HSE06 run on cubic In2O3, Ir replacing In (IrIn), charge +2, spin 1, on the In site with 6 O at a mean 2.18 Å, about Ci symmetry, nucleus: Ir with 6 O at 1.90 to 2.02 Å, part of the defect and with the most spin (remark: transition-metal guests' couplings missed their lab check; the orbital term is left out, and may be large; the isotropic part lacks core polarization; in a test radical the isotropic part was over 25% off the all-electron value) finished: anisotropic ¹⁹³Ir hyperfine constant b (A∥ = a + 2b) = 10.5 MHz
DD-PBE0 on HSE06 geometries run on zincite (ZnO), Ir replacing Zn (IrZn), charge +1, spin 1, about Cs symmetry, nucleus: Ir with 5 O at 2.01 to 2.14 Å, part of the defect and with the most spin (remark: transition-metal guests' couplings missed their lab check; the orbital term is left out, and may be large; the isotropic part lacks core polarization) finished: anisotropic ¹⁹³Ir hyperfine constant b (A∥ = a + 2b) = -21.8 MHz
r2SCAN on HSE06 geometries run on beta-Si3N4 (P63/m), interstitial Ir, charge +2, spin 1/2, about Ci symmetry, nucleus: Ir with 6 N at 2.26 to 2.54 Å, part of the defect and with the most spin (remark: transition-metal guests' couplings missed their lab check; the orbital term is left out, and may be large; the isotropic part lacks core polarization; in a test radical the isotropic part was over 25% off the all-electron value) finished: anisotropic ¹⁹³Ir hyperfine constant b (A∥ = a + 2b) = 13.6 MHz
PBEsol on HSE06 geometries run on 4H-SiC (P63mc), Ir on Si's site, 4H polytype, charge -1, spin 1, on the hexagonal site of Si, about Cs symmetry, nucleus: Ir with 4 C at 2.01 to 2.08 Å, part of the defect and with the most spin (remark: transition-metal guests' couplings missed their lab check; the ground state is unsure; the orbital term is left out, and may be large; the isotropic part lacks core polarization) finished: anisotropic ¹⁹³Ir hyperfine constant b (A∥ = a + 2b) = -11.6 MHz